{"compound": "RbGd2Ag3Te5 (rubidium gadolinium silver telluride)", "space_group": "Cmcm", "method": "r²SCAN+rVV10", "CBM effective mass [m_0]": 0.94}
{"compound": "La2NiPtO6", "space_group": "C2/m", "method": "r²SCAN+U", "CBM effective mass [m_0]": 1.80}
{"compound": "KAlO2", "space_group": "Pbca", "method": "r²SCAN", "CBM effective mass [m_0]": 0.44}
{"compound": "InSe3 (indium selenide)", "space_group": "P1", "method": "r²SCAN+rVV10", "CBM effective mass [m_0]": 0.33}
{"compound": "SrZnNpO5", "space_group": "C2/c", "method": "r²SCAN", "CBM effective mass [m_0]": 4.50}
{"compound": "LiYGe2O6", "space_group": "C2/c", "method": "r²SCAN", "CBM effective mass [m_0]": 0.48}
{"compound": "C14H12AgN3O5", "space_group": "P-1", "method": "r²SCAN+rVV10", "CBM effective mass [m_0]": 12.00}
{"compound": "GaSeBr7", "space_group": "Pc", "method": "r²SCAN+rVV10", "CBM effective mass [m_0]": 2.30}
{"compound": "LiPb2IO6", "space_group": "C2/m", "method": "r²SCAN", "CBM effective mass [m_0]": 1.20}
{"compound": "AgCu2F8", "space_group": "I222", "method": "r²SCAN", "CBM effective mass [m_0]": 4.00}
{"compound": "C13H17ClN2O", "space_group": "P-1", "method": "r²SCAN+rVV10", "CBM effective mass [m_0]": 4.40}
{"compound": "K2MnSnCl6", "space_group": "P-1", "method": "r²SCAN+U+rVV10", "CBM effective mass [m_0]": 1.10}
{"compound": "La6TcBr10", "space_group": "P-1", "method": "r²SCAN+rVV10", "CBM effective mass [m_0]": 4.10}
{"compound": "AgFeF5 (silver iron fluoride)", "space_group": "C2/c", "method": "r²SCAN+U", "CBM effective mass [m_0]": 4.20}
{"compound": "K2NiP2O6", "space_group": "R-3m", "method": "r²SCAN+U", "CBM effective mass [m_0]": 34.00}
{"compound": "Ca7SeCl12", "space_group": "R-3", "method": "r²SCAN+rVV10", "CBM effective mass [m_0]": 0.98}
{"compound": "Li2BaAs2 (lithium barium arsenide)", "space_group": "I4/mmm", "method": "r²SCAN", "CBM effective mass [m_0]": 0.43}
{"compound": "CuGa5S8 (copper gallium sulfide)", "space_group": "P-42m", "method": "r²SCAN", "CBM effective mass [m_0]": 0.25}
{"compound": "MgCrO4·5H2O", "space_group": "P-1", "method": "r²SCAN+rVV10", "CBM effective mass [m_0]": 24.00}
{"compound": "LiBaClF2", "space_group": "Cmcm", "method": "r²SCAN", "CBM effective mass [m_0]": 0.60}
{"compound": "K4CdO3 (potassium cadmium oxide)", "space_group": "Cc", "method": "r²SCAN", "CBM effective mass [m_0]": 0.50}
{"compound": "Ba3As4O", "space_group": "P21/c", "method": "r²SCAN+rVV10", "CBM effective mass [m_0]": 0.87}
{"compound": "AgAuCl2 (silver gold chloride)", "space_group": "C2/m", "method": "r²SCAN+rVV10", "CBM effective mass [m_0]": 0.66}
{"compound": "CsNa2BiCl6 (cesium sodium bismuth chloride)", "space_group": "R3", "method": "r²SCAN+rVV10", "CBM effective mass [m_0]": 1.20}
{"compound": "Na7O2I2Cl", "space_group": "I4/mmm", "method": "r²SCAN", "CBM effective mass [m_0]": 0.35}
{"compound": "InMoO4", "space_group": "C2/c", "method": "r²SCAN+U", "CBM effective mass [m_0]": 3.60}
{"compound": "ordered Ba0.75Ca0.25Te", "space_group": "P2/c", "method": "r²SCAN+rVV10", "CBM effective mass [m_0]": 0.39}
{"compound": "Tl3CdFe2F9", "space_group": "C2", "method": "r²SCAN+U", "CBM effective mass [m_0]": 0.54}
{"compound": "Sr2ZnTe2F2", "space_group": "P-4m2", "method": "r²SCAN", "CBM effective mass [m_0]": 0.28}
{"compound": "RbBe2AsH2", "space_group": "Cmcm", "method": "r²SCAN", "CBM effective mass [m_0]": 0.59}
{"compound": "ordered BiTeBr0.5Cl0.5", "space_group": "P3m1", "method": "r²SCAN+rVV10", "CBM effective mass [m_0]": 0.23}
{"compound": "Ba5Ru3O12 (barium ruthenium oxide)", "space_group": "Pnma", "method": "r²SCAN", "CBM effective mass [m_0]": 12.00}